DFT results

With r2SCAN, we obtain for the (102) face of tetragonal MgGa2SiN4 (I-42m) (terminated by MgGa2SiN4 over MgGa2SiN4, from the bulk band edges) an ionization potential of 6.06 eV.

Calculations on the (001) face of triclinic Er6CoBr10 (P-1) (terminated by Br over Br and Br, from the bulk band edges) with r2SCAN+rVV10 (remark: 4f levels left out) yield an ionization potential of 4.10 eV.

Calculations on the (10-10) face of trigonal BiTiTaO6 (P-31c) (terminated by Ti (out of TiTa) over half a layer of O, half a layer of O, Ta (out of TiTa) and Bi2O4, from the bulk band edges) with r2SCAN yield an ionization potential of 5.51 eV.

Calculations on the (31-1) surface of Al2(SO4)(OH)3Cl·6H2O (C2/c) (ending in H (out of O2H3) over 2 H, half a plane of O, H, O2H2 (out of O2H3) and OH, from the bulk band edges) with HSE06 yield an ionization potential of 8.47 eV.

Calculations on the (100) face of tetragonal KNaNdNbO5 (P4/nmm) (terminated by 2 O over KNaNdNbO, from the bulk band edges) with r2SCAN (remark: 4f levels left out) yield an ionization potential of 4.30 eV.

With r2SCAN, we obtain for the (110) face of orthorhombic YAgHfS4 (Imma) (terminated by half a layer of Ag over S, from the bulk band edges) an ionization potential of 5.47 eV.

Calculations on the (001) face of delta-yttrium sulfide (P2_1/m) (terminated by S over Y, from the bulk band edges) with HSE06 yield an ionization potential of 5.81 eV.

Calculations on the (10-10) face of aluminum nitride (AlN) (terminated by AlN over AlN, from the bulk band edges) with r2SCAN yield an ionization potential of 6.18 eV. Measurements on AlN (P63mc) find an ionisation energy of 9.5 eV (air-exposed epitaxial film, unchanged after sputter and anneal, synchrotron ARUPS).

With HSE06, we obtain for the (101) surface of GaCrSnO6 (P42nm) (ending in O over Cr, from the bulk band edges) an ionization potential of 7.98 eV.

With HSE06, we obtain for the (112) surface of Hf7ZrO16 (I-4m2) (ending in half a plane of O over half a plane of Hf, half a plane of O and 4 O, from the bulk band edges) an ionization potential of 7.44 eV.

With HSE06, we obtain for the (101) face of tetragonal BaMn2Bi2 (I4/mmm) (terminated by Bi over Mn, from the bulk band edges) an ionization potential of 4.55 eV.

Calculations on the (10-12) surface of TbAl3Cl12 (P3112) (ending in Cl over Cl and 2 Cl, from the bulk band edges) with HSE06 (remark: 4f levels left out) yield an ionization potential of 8.85 eV.

With r2SCAN+U, we obtain for the (010) face of kagome-staircase nickel orthovanadate (terminated by half a layer of NiO2 over NiVO2, from the bulk band edges) an ionization potential of 6.65 eV.

Calculations on the (001) face of tetragonal Ba2CoF6 (I4/mmm) (terminated by CoF2 over F, from the bulk band edges) with r2SCAN+U yield an ionization potential of 5.28 eV.

Calculations on the (101) surface of SrZnF4 (I41/a) (ending in SrF over F, from the bulk band edges) with r2SCAN yield an ionization potential of 7.12 eV.

Calculations on the (010) face of triclinic barium zinc pyrophosphate (BaZnP2O7) (P-1) (terminated by ZnO2 over O, from the bulk band edges) with HSE06 yield an ionization potential of 8.10 eV.

With HSE06, we obtain for the (20-1) face of monoclinic Ba2InIrO6 (C2/m) (terminated by Ba over O, from the bulk band edges) an ionization potential of 3.98 eV.

With HSE06, we obtain for the (110) face of monoclinic ZnAl4O7 (C2/c) (terminated by O over Al, from the bulk band edges) an ionization potential of 8.03 eV.

With r2SCAN, we obtain for the (001) face of triclinic CaSn2O5 (P-1) (terminated by O over O and Ca, from the bulk band edges) an ionization potential of 7.23 eV.

Calculations on the (11-20) surface of La3AuSiS7 (P63) (ending in La over S, La and 2 S, from the bulk band edges) with r2SCAN yield an ionization potential of 4.18 eV.

With r2SCAN, we obtain for the (01-12) surface of MgTiF6 (R-3) (ending in F over 2 F, from the bulk band edges) an ionization potential of 10.57 eV.

With HSE06, we obtain for the (001) face of tetragonal AgMg2InS4 (I-42m) (terminated by half a layer of Mg over 2 S, from the bulk band edges) an ionization potential of 6.17 eV.

With r2SCAN, we obtain for the (10-10) face of hexagonal Ce3AlVS7 (P6_3) (terminated by S over S and Ce, from the bulk band edges) an ionization potential of 4.71 eV.

With HSE06, we obtain for the (100) surface of Ni2GeO4 (Fd-3m) (ending in half a plane of Ni2O4 over Ge, from the bulk band edges) an ionization potential of 8.25 eV.

With HSE06, we obtain for the (14-50) surface of Bi3ScS6 (R-3) (ending in 3 S over Bi2S, from the bulk band edges) an ionization potential of 5.93 eV.

Calculations on the (10-110) face of rhombohedral TeSe2 (R-3m) (terminated by Se over Te, from the bulk band edges) with r2SCAN+rVV10 yield an ionization potential of 5.34 eV.

Calculations on the (101) surface of cotunnite-type SrH2 (Pnma) (ending in SrH over H, from the bulk band edges) with HSE06 yield an ionization potential of 4.71 eV.

With r2SCAN+U, we obtain for the (010) surface of Sc2V2O7 (P-1) (ending in O over O, Sc, V, O and O, from the bulk band edges) an ionization potential of 4.63 eV.

Calculations on the (10-11) surface of CaZn2Sb2 (P-3m1) (ending in Zn over Sb, from the bulk band edges) with HSE06 yield an ionization potential of 3.93 eV.

With HSE06, we obtain for the (001) face of defect chalcopyrite HgAl2Te4 (terminated by half a layer of Al over 2 Te, from the bulk band edges) an ionization potential of 6.40 eV.

Calculations on the (01-12) face of calcite-type aluminum orthoborate (terminated by half a layer of BO over O, from the bulk band edges) with HSE06 yield an ionization potential of 9.71 eV.

Calculations on the (110) face of monoclinic Tl2Au2P2Se6 (C2/m) (terminated by Se over Tl, from the bulk band edges) with r2SCAN+rVV10 yield an ionization potential of 5.31 eV.